Computed values

PET-MAD-S 1.6 (machine-learned potential) predicts that a two-dimensional crystal of GaInS2 (in-plane εxx = εyy = -1%) has a wavenumber of the lowest-lying optical phonon at the Brillouin zone centre (negative if imaginary) of 53.92 cm^-1.
PET-OMAD-S (machine-learned potential) gives Nb2AsP (Imm2) (ε_biax = +2% in the (001) plane) a wavenumber of the lowest-lying optical phonon at the Brillouin zone centre (negative if imaginary) of 145.9 cm^-1.
MACE-MPA-0+D3(BJ) (machine-learned potential) gives a two-dimensional crystal of Bi2Se2Te (in-plane εxx = εyy = -1%) a wavenumber of the lowest-lying optical phonon at the Brillouin zone centre (negative if imaginary) of 41.00 cm^-1.
PET-OMat-S (machine-learned potential) gives Ni3PdSi2 (P-3m1) a wavenumber of the lowest-lying optical phonon at the Brillouin zone centre (negative if imaginary) of 118.7 cm^-1.
DFT (PBEsol) gives otavite (CdCO3) (ε_biax = +1.5% in the (0001) plane) a wavenumber of the lowest-lying optical phonon at the Brillouin zone centre (negative if imaginary) of 91.48 cm^-1, a mean electronic dielectric constant ε∞ of 3.413, a long-wavelength refractive index n∞ averaged over polarisation directions of 1.847 and a birefringence (ne − no) of -0.274. In experiments on unstrained CdCO3 (otavite, calcite type, R-3c), the refractive index is 1.612 (at 589 nm, along c).
PET-MAD-S 1.6 (machine-learned potential) predicts that Pt4SiSn3 (Pm) has a wavenumber of the lowest-lying optical phonon at the Brillouin zone centre (negative if imaginary) of 38.54 cm^-1.
PET-OMAD-S (machine-learned potential) predicts that AlInSb2 (P3m1) has a wavenumber of the lowest-lying optical phonon at the Brillouin zone centre (negative if imaginary) of 39.75 cm^-1.
PET-OMAD-S (machine-learned potential) gives Ga2In2SeTe3 (Fmm2) (ε_biax = -1.2% in the (001) plane) a wavenumber of the lowest-lying optical phonon at the Brillouin zone centre (negative if imaginary) of -31.87 cm^-1.